Calculations on SnSiO4 (P2_1/c) ((001)-plane biaxial strain: -1.2%) with GLLB-SC yield a hole mass (harmonic mean over directions) of 1.591 m_e.